Simulation summary

compound, symmetry, system, lab value, theory, result
C16 Zr2Ni, I4/mcm, +1.5% biaxial strain in the (100) plane, "unstrained Zr2Ni (I4/mcm): density = 7.234 g/cm³ (single crystal, 293 K); unstrained Zr2Ni (CuAl2 type, I4/mcm): a = 6.47, c = 5.24 Å (X-ray diffraction)", DFT (r2SCAN), unit cell dimension c 5.323 Å; D_calc 7.225 g cm⁻³; average distance from each atom to its closest neighbor 2.705 Å; distance from nickel to the closest atom in its first coordination shell 2.662 Å; d_max from Ni to its first coordination shell 2.781 Å; perpendicular strain ε⊥ along the (100) normal -1.952 %
intermetallic LuYCo4, "F-43m, #216", uniaxial [110] strain of -1%, -, DFT (PBE), "N(E) within ~0.2 eV of EF 1.105 states/eV per atom; DOS spin polarization near EF -66.00 %; maximum local spin moment 1.136 μB; strain energy per atom 0.445 meV/atom; uniaxial stress (+ tensile, − compressive) -0.902 GPa"